compound, symmetry, theory, remark, ΔH_mix relative to BaSrAgSb (F4̄3m) and BaSrCuSb (F4̄3m) [meV atom⁻¹]
Ba₄Sr₄Cu₃AgSb₄, "P4̄3m, #215", DFT-HSE06, doubtful: it includes the strain energy of another functional's geometry, 0.425
Ba₂Sr₂CuAgSb₂, "P4̄m2, #115", PET-OMat-S+D3(BJ) (machine-learned potential), -, 0.377